A Si-on-In substitution complexed with a Zn-on-In substitution in bixbyite In2O3 in #206 (charge +1, spin 1/2, on the In site with 6 O at a mean 2.19 Å and the In site with 6 O at a mean 2.19 Å, about C1 symmetry, nucleus: In with 6 O at 2.10 to 2.29 Å, 2.2 Å from the atom with the most spin) was studied in r2SCAN on HSE06 geometries (remark: a lower, rearranged state exists), where its ¹¹⁵In nuclear quadrupole coupling constant equals 127 MHz and its net spin within the atom's Voronoi cell equals -0.003 electrons.